According to HSE, a Vac_Os^{×} center in OsGa2 (Fddd) (supercell of 36 atoms) has a calculated electronic gap between occupied and empty levels of 0.079 eV.